First-principles data

Calculations on ordered Cd0.6Zn0.2Hg0.2Se0.8Te0.2 (Cm) with DFT (r2SCAN) yield a CBM effective mass of 0.07 m₀. Calculations on RbCa2O6At (R-3) with HISS+SOC yield a CBM effective mass of 0.72 m₀. Calculations on SnCdZn6Se8 (P-42m) with DFT (r2SCAN) (remark: doubtful: the gap is so narrow that the bands may be inverted) yield a CBM effective mass of 0.27 m₀. Calculations on Ba3SiS5 (I4/mcm) with hybrid DFT (HSE06) yield a CBM effective mass of 1.27 m₀. With DFT-LDA, we obtain for Rb2CdGeS4 (I-4) a CBM effective mass of 0.32 m₀. With DFT-LDA, we obtain for CuInSiTe3Se (P1) (remark: doubtful) a CBM effective mass of 0.40 m₀. With mBJ, we obtain for Li2ScAlO4 (I-42m) a CBM effective mass of 3.40 m₀. With DFT (PBEsol), we obtain for Li3TaSe4 (P-43m) (remark: doubtful) a CBM effective mass of 1.58 m₀.